{"formula": "V₂PdAu₅ intermetallic", "sg": "I4/mmm, #139", "xc": "HSEsol", "net magnetic moment μ [μB/atom]": 0.80}
{"formula": "Pt₃Ni₂Al intermetallic", "sg": "Cmmm, #65", "case": "(010) surface, 11.6 Å film", "xc": "DFT (PBEsol)", "D(E) averaged from about 0.2 eV below to about 0.2 eV above EF [states/eV per atom]": 1.255, "spin polarization near the Fermi level [%]": -49.06, "largest atomic spin magnetic moment [Bohr magnetons]": 0.678}
{"formula": "HfNH", "sg": "F-43m", "xc": "PET-OMAD-S+D3(BJ) (machine-learned potential)", "E_f [eV per atom]": -1.35}
{"formula": "Ag5Cu", "sg": "P-3m1", "case": "(10-10) surface, 12.3 Å film", "xc": "HSE12s", "D(E) averaged from about 0.2 eV below to about 0.2 eV above EF [states/eV per atom]": 0.219}
{"formula": "TiW intermetallic", "sg": "Cmme, #67", "case": "(110) surface, 7.7 Å film", "xc": "r2SCAN meta-GGA", "D(E) averaged from about 0.2 eV below to about 0.2 eV above EF [states/eV per atom]": 1.159}
{"formula": "(100) Fr₂HgF₂Cl₂ surface", "sg": "I4/mmm, #139", "case": "5.0 Å film", "xc": "DFT (PBEsol)", "CBM depth below vacuum [eV]": 2.76}
{"formula": "Sc₄O₅ (scandium oxide)", "sg": "I4/m, #87", "xc": "BEEF-vdW", "computed band gap Eg [eV]": 0.00}
{"formula": "CaMg₂La intermetallic", "sg": "Fm-3m, #225", "xc": "AM05", "D(E) averaged from about 0.4 eV below to about 0.4 eV above EF [states/eV per atom]": 0.943}